DFT results

SmCuP2 (space group I4/mmm) by hybrid DFT (HSE06) -> undoped Seebeck coefficient with scattering by density of states (300 K) -6 μV/K, undoped Seebeck coefficient with scattering by density of states (600 K) -16 μV/K, undoped Seebeck coefficient with scattering by density of states (900 K) -25 μV/K
tetragonal MgGa₂Te₄ (space group I4̄) by HSE06+SOC -> undoped Seebeck coefficient with scattering by density of states (900 K) -387 μV/K